Calculated properties

Crystal & Case & Theory & m(SiCl) within the atomic spheres at t = 128.97 fs [Bohr magnetons] & m(SiCl) within the atomic spheres at t = 166.37 fs [Bohr magnetons] \\
\hline
Si0.5Ge0.5(100)-(2×1), with one H on each dimer atom, then modified (H replaced by Cl: 1.6 per nm²) & recoil ejection of SiCl from the surface, kick along the outward normal to the group SiCl as a whole, which has 3 Si-Ge bonds to the surface and whose Si lies 1.94 Å below the highest atom, 1.22 nm² cell at 0 K, one trajectory after a recoil of 8.05 eV & r²SCAN molecular dynamics & 0.20 & 0.23 \\